Calculated properties

Calculations on a substitutional Cl impurity at the Se site in Ba₂P₂Se₆ (space group P2₁/c) (4e position (0.15, 0.2, 0.96), grown under conditions most conducive to this defect) with r²SCAN+rVV10 with HSE06 band edges yield a formation energy with Fermi level in mid gap of 1.26 eV.
With r²SCAN with HSE06 band edges, we obtain for a substitutional Pm impurity at the Ca site in Ca₂ZrO₄ (space group Pbam) (at the allowed chemical potentials that minimize its formation energy) (remark: further charges may be stable) a formation energy with Fermi level in mid gap of -1.61 eV.
Calculations on a substitutional Mg impurity at the In site in In₂TeO₆ (space group P321) (3f position, fractional coordinates 0.71, 0, 0.5, optimal growth conditions for forming this defect) with r²SCAN with HSE06 band edges (remark: further charges may be stable) yield a formation energy with Fermi level in mid gap of 1.31 eV.
With r²SCAN with HSE06 band edges, we obtain for Bi vacancy in Sr4Bi2O9 (space group P21/c) (site 2b at 0.5 0 0, in equilibrium with the phases into which the crystal would decompose) (remark: further charges may be stable) a formation energy with Fermi level in mid gap of 5.17 eV.
With r²SCAN with HSE06 band edges, we obtain for a N vacancy defect in MgCN₂ (space group R3̄m) (at the allowed chemical potentials that minimize its formation energy) (remark: further charges may be stable) a formation energy with Fermi level in mid gap of 1.57 eV.
With r²SCAN with HSE06 band edges, we obtain for a substitutional vanadium impurity at the Zn site in ZnWO₃F₂ (space group Cmcm) (at the allowed chemical potentials that minimize its formation energy) (remark: further charges may be stable) a formation energy with Fermi level in mid gap of -1.30 eV.
With r²SCAN+rVV10 with HSE06 band edges, we obtain for a substitutional P impurity at the Se site in AlSiSe₃ (space group P3̄1m) (at the allowed chemical potentials that minimize its formation energy) a formation energy with Fermi level in mid gap of 1.25 eV.
Calculations on a Sc antisite on the Bi site in BiScS₃ (space group P2₁/m) (at the allowed chemical potentials that minimize its formation energy) with r²SCAN+rVV10 with HSE06 band edges yield a formation energy with Fermi level in mid gap of 0.21 eV.